Computed values

The reaction SiH3(NSi2H6) → SiH2(NSi2H6)* + H* at a full inhibitor layer of butanethiol (bound by BuSH → C4H9S* + ½ H2; 5.6 per nm²), less one molecule per cell, on bare TiN(100) slab (surface cell area 1.78 nm²) was studied in rev-vdW-DF2//r2SCAN+rVV10 (remark: not checked against measurements; its electronic state is in doubt; the reference layer relaxed to a lower form), where its activation barrier (from the adsorbed state) equals 1.68 eV. The reaction Si-H* + MoOCl4 → Si-(MoOCl4·H)* on Si(110) at 1 ML H coverage (one H on every top-layer Si) (surface cell area 1.25 nm²) was studied in HSE06-D3(BJ)//r2SCAN+rVV10 (remark: r2SCAN+rVV10 missed its lab check on barriers; an electron probably moves on adsorption; its electronic state is in doubt; the path was followed in a higher electronic state), where its activation barrier (from the adsorbed state) equals 1.03 eV. Within ωB97M-V//r2SCAN+rVV10, the reaction Ru(C5H5)Et(CO)* + H2 → Ru(C5H5)Et(CO)(H2) (which leaves the surface, with the co-reactant's H-H bond parted) on AlN(0001), with NH2 on three in four of the top Al atoms and NH3 on the rest, carrying the product of RuCpEt(CO)2 → Ru(C5H5)Et(CO)* + CO (1.00 nm² cell) (remark: not checked against measurements; the polar slab has an unscreened field; the precursor's own reaction is doubtful) is found to have an activation barrier (from the adsorbed state) of 0.70 eV, a transition-state energy (relative to the separated reactants) of 0.60 eV, a reaction energy (from the separated reactants to the adsorbed products) of -0.38 eV, a reaction energy (from the separated reactants to the separated products) of 0.21 eV and a desorption energy of the gaseous product of 0.59 eV. The reaction Ru(C5H5)* + H2 → RuH(C5H5)* + H* (with that H on an atom that held the fragment) on amorphous Al2O3 with 7.2 OH per nm², carrying the product of O-H* + RuCp2 → O-Ru(C5H5)* + CpH (1.11 nm² cell) was studied in optB88-vdW//r2SCAN+rVV10 (remark: not checked against measurements; a bond of the adsorbed molecule is much longer than in the gas; one patch of a glass that a learned potential made; the slab has a lower form), where its activation barrier (from the adsorbed state) equals 1.03 eV. Within rev-vdW-DF2//r2SCAN+rVV10, the reaction O-H* + RuO4 → O-RuO3(OH)* on OH-terminated hexagonal La2O3(0001) at a coverage of 10.0 OH nm⁻² (surface cell area 1.20 nm²) (remark: r2SCAN+rVV10 missed its lab check on barriers; an electron probably moves on adsorption; its electronic state is in doubt; the slab has a lower form; the surface has many forms, and lower ones may exist) is found to have an activation barrier (from the adsorbed state) of 0.50 eV. The reaction C3H9Si* + HNMe2 → C5H15NSi + H* (HNMe2 = dimethylamine) at a full inhibitor layer of (dimethylamino)trimethylsilane (bound by SiMe3(NMe2) + H* → SiC3H9* + C2H7N; 0.7 per nm²) on methylated a-SiO2 (SiOCH model) with 2.8 Si-CH3 and 1.4 OH per nm² (surface cell area 1.45 nm²) was studied in optB88-vdW//r2SCAN+rVV10 (remark: r2SCAN+rVV10 missed its lab check on layers' densities and losses; a higher saddle may lie on the way; one patch of a glass that a learned potential made; the slab may have a lower form), where its activation barrier (from the adsorbed state) equals 1.06 eV and its transition-state energy (relative to the separated reactants) equals 0.60 eV. Within r2SCAN+rVV10, the reaction MoCl5 → MoCl4* + Cl* at a full inhibitor layer of 3-hexyne (bound by hexyne → C6H9* + ½ H2; 3.2 per nm²) on bare cubic TaN(100), distorted (surface cell area 1.54 nm²) (remark: not checked against measurements; from a constrained structure, not a true saddle; the adsorbed precursor is ionized, so this holds only at about one per cell; the ideal slab's distortion is peculiar to this cell; the inhibitors move aside, over an unknown barrier; the top may be a constrained point on the way into the layer) is found to have an activation barrier (from the adsorbed state) of 1.45 eV. Within r2SCAN+rVV10, the reaction C3H9OSi* + H* → C3H10OSi at a full inhibitor layer of (dimethylamino)trimethylsilane (bound by SiMe3(NMe2) + H* → SiC3H9* + C2H7N; 3.1 per nm²) on hydroxylated m-HfO2(-111) (2.3 terminal OH/nm², 2.3 bridging OH/nm²) (surface cell area 1.31 nm²) (remark: this method missed its lab check on layers' densities and losses; a lower path may exist) is found to have an activation barrier of 0.96 eV. Within r2SCAN+rVV10, the reaction [C5H14NSi]* + Hf(OtBu)4 → OtBu* + [C5H14NSi]Hf(OtBu)3* (Hf(OtBu)4 = tetrakis(tert-butoxo)hafnium) at a full inhibitor layer of (dimethylamino)trimethylsilane (bound by SiMe3(NMe2) → SiC5H14N* + ½ H2; 1.9 per nm²) on bare Ru(0001) (1.57 nm² cell) (remark: not checked against measurements; a structure isn't fully relaxed; from a constrained structure, not a true saddle) is found to have an activation barrier (from the adsorbed state) of 3.02 eV. Within r2SCAN+rVV10, the reaction Ge2H6 → GeH3* + GeH3* on clean p(2×2)-reconstructed Ge(100) surface with asymmetric dimers (surface cell area 1.28 nm²) (remark: this method missed its lab check on barriers; a lower path may exist; an approximate top, which may be no true saddle) is found to have an activation barrier (from the adsorbed state) of 0.55 eV and a transition-state energy (relative to the separated reactants) of -0.06 eV. The reaction Mo(CO)6 → MoC5O5* + CO* on pristine NiSi(010) in the Pnma setting, where b is the smallest lattice parameter (surface cell area 1.13 nm²) was studied in r2SCAN+rVV10 (remark: this method missed its lab check on barriers; the slab has a lower form), where its activation barrier (from the adsorbed state) equals 1.17 eV and its transition-state energy (relative to the separated reactants) equals -0.30 eV. Within r2SCAN+rVV10, the reaction Ru(tmm)(CO)3 → Ru(tmm)(CO)2* + CO* (and then CO leaves to the gas; Ru(tmm)(CO)3 = tricarbonyl(trimethylenemethane)ruthenium) on Cu(100), with half a layer of Cl in fourfold hollows (c(2×2)) (1.01 nm² cell) (remark: this method missed its lab check on barriers; a higher saddle may lie on the way) is found to have an activation barrier (from the adsorbed state) of 2.17 eV and a transition-state energy (relative to the separated reactants) of 1.71 eV.